formula; symmetry; system; theory; remark; result
breyite (calcium metasilicate); P1̄, no. 2; -; TPSSh; -; "calculated largest gap near E_F 6.076 eV; calculated energy separation between the highest filled and lowest empty states 6.076 eV"
SnAuSb; F4̄3m, no. 216; -; LDA; -; DOS within ~0.4 eV of E_F 0.393 states/eV per atom
SnZr₃N; Cmcm, no. 63; -; r2SCAN; -; "lattice parameter along the a axis 3.479 Å; lattice parameter b 11.75 Å; cell length c 8.983 Å; calculated density 7.352 g/cm3; average nearest-neighbour interatomic distance 2.426 Å; minimum interatomic distance 2.286 Å"
Ni₂AgAsO₆; R3, no. 146; neutral V(As) defect, 40 atoms per supercell; MS1; -; "calculated largest gap near E_F 0.246 eV; calculated energy separation between the highest filled and lowest empty states 0.246 eV"
AuYLaSi₃; Fmmm, no. 69; neutral Si(Au) defect, 24 atoms per supercell; mTASK; -; DOS within ~0.4 eV of E_F 0.284 states/eV per atom
Zn₄Pt₂Ba; P4₂/mnm, no. 136; Au(Pt) defect, 1 of 8 replaced; r2SCAN; -; DOS within ~0.4 eV of E_F 0.292 states/eV per atom
altaite (lead telluride); -; Li(Pb) defect, 1 of 16 replaced; r2SCAN; -; "lattice parameter along the a axis 6.493 Å; mean distance between the dopant and its 6 nearest neighbours 3.189 Å; volumetric strain based on volume per atom -1.910 %"
Zn₂SeTe; P3m1, no. 156; Sb(Te) defect (site 3 of 4), 1 of 12 replaced; LDA; doubtful: it includes the strain energy of another functional's geometry; substitution energy E_sub 1.32 eV
IrCo₃Ti₂; Pmn2₁, no. 31; -; PBEsol; -; "calculated density 10.48 g/cm3; average nearest-neighbour interatomic distance 2.466 Å; lattice parameter along the a axis 3.716 Å; lattice parameter b 5.129 Å; cell length c 7.730 Å; average bond length from Ir to its 12 closest atoms 2.602 Å"
Pt₄Sc₂SiGe; Amm2, no. 38; -; PBEsol; -; E_f -1.10 eV/atom
Sn₆Ge₂TeSe₇; I4/mmm, no. 139; -; PET-OMAD-S (machine-learned potential); -; bulk modulus 55 GPa
Mo₂CaO₄; Imma, no. 74; -; PBEsol+SOC; -; "largest local spin magnetic moment μ_spin 1.706 μB; maximum magnitude of the site-projected orbital moment 0.052 μB"